DFT-r2SCAN gives ZrRh4Zn2Ge (space group P4/mmm) a L* value of 78, an a* of -2, a CIELAB b* of -1 and a CIELAB chroma of 2.
DFT-r2SCAN predicts that NaSn2(PO4)3 (space group R-3c) has an occupation n_5s per Sn atom of 0.6, a mean energy of the filled tin 5s states measured from the valence band edge of -8.61 eV, an occupation n_5p per Sn atom of 0.9, a mean energy of the filled tin 5p states measured from the valence band edge of -5.94 eV, an occupation n_3p per P atom of 1.0 and a mean energy of the filled phosphorus 3p states measured from the valence band edge of -5.21 eV.
DFT-r2SCAN predicts that CaAu4In5 (space group C2/m) has a worst-axis ρ0λ of 18.5 ×10⁻¹⁶ Ω m².
r²SCAN+U gives NaNpO2(CO3) (space group Pmn2_1) an occupation n_6d per Np atom of 1.5, a mean energy of the filled neptunium 6d states measured from the valence band edge of -4.29 eV, an occupation n_5f per Np atom of 3.9, a mean energy of the filled neptunium 5f states measured from the valence band edge of -1.19 eV, an occupation n_2p per C atom of 1.4 and a mean energy of the filled carbon 2p states measured from the valence band edge of -7.27 eV.
DFT-r2SCAN gives In5S7 (space group C2/m) a reflectance trough wavelength of 450 nm and a reflectance at the dip of 24 %.
DFT-r2SCAN predicts that Ho2ZnS4 (space group Pnma) has a K0 of 73 GPa.
DFT-r2SCAN predicts that Y4PdZn3 (space group P4/mmm) has a volume-normalised absorption cross-section of a small spherical particle in water over 400–700 nm of 20 μm²/μm³ and a volume-normalised absorption cross-section of a small spherical particle in water over 700–1350 nm of 7.5 μm²/μm³.
DFT-r2SCAN gives Sc2Mg2Hf (space group I4/mmm) a computed Eg of 0.00 eV.
DFT-r2SCAN gives MoAl6 (space group Cmcm) a density of states at the Fermi energy of 0.37 per eV per atom.
DFT-r2SCAN gives Na2TiSiS5 (space group Cmc2_1) a mean Bader basin volume V_Bader of Na of 9.6 Å³, a mean Bader basin volume V_Bader of Ti of 9.3 Å³, a mean Bader basin volume V_Bader of Si of 6.0 Å³ and a mean Bader basin volume V_Bader of S of 30.7 Å³.
r²SCAN+rVV10 gives C11H14O5 (space group P2_1) an occupation n_2p per C atom of 2.7, a mean energy of the filled carbon 2p states measured from the valence band edge of -5.18 eV, an occupation n_1s per H atom of 0.6, a mean energy of the filled hydrogen 1s states measured from the valence band edge of -5.64 eV, an occupation n_2p per O atom of 4.5 and a mean energy of the filled oxygen 2p states measured from the valence band edge of -4.34 eV.
r²SCAN+U shifted to the HSE06 gap predicts that Na3V3O8 (space group C2/m) has a direct absorption onset at α = 1 μm⁻¹ of 3.59 eV, a computed absorption threshold measured from the band-gap energy of 0.63 eV, a direct absorption onset at α = 10 μm⁻¹ of 3.67 eV, a direct contribution to the absorption coefficient at 589 nm of 0.00 per μm and a theoretical maximum power conversion efficiency of a 0.5 μm thick solar cell from direct absorption of 1.4 %.